DFT results

We ran vdW-DF-cx on Ni10SnSiSe4 (Cmmm) and found that its calculated band gap is 0.0 eV.
When the (110) Cr1 Zn1 Zr2 surface (No. 123) (4.6 Å thick film) is calculated with PBEsol, the net moment is 0.2 μB/atom.
We ran SG4 on the (010) Cu1 Si4 Ti4 surface (No. 12) (3.6 Å thick film) and found that its density of states within about 0.2 eV of the Fermi level is 1.160 states/eV per atom.
We ran HSE06 on the W(Ti) defect in Se4 Ti3 (No. 176) (1/12 substitution) (remark: doubtful: it includes the strain energy of another functional's geometry) and found that its substitution energy is 2.7 eV.
We ran optB88-vdW on the W(Ti) defect in γ-CuTi-type TiAg (1/16 substitution) (remark: doubtful: it includes the strain energy of another functional's geometry) and found that its substitution energy is 1.2 eV.
When the Co(Rh) defect (site 4 of 4) in Rh9 W2 Zn1 (No. 123) (x_Co = 11.1%) is calculated with r²SCAN, the lattice constant a is 3.801 Å, the lattice constant c is 11.37 Å, the mean distance from the doped site to its 12 nearest neighbours is 2.655 Å and the change in volume per atom is -2.042 %.
When Se substituting for As in RbNaPtAs2 (Cmcm) (1 in 16) is calculated with N12, the substitution energy is -0.1 eV.
When La3 Po4 Y1 (No. 221) is calculated with PBEsol, the bulk modulus is 56 GPa.